{"compound": "BaLaFeSnO6", "space_group": "No. 7", "method": "HSE06", "remark": "not the ground state", "Ba-site bond length averaged over the 8 nearest neighbours [Å]": 2.780}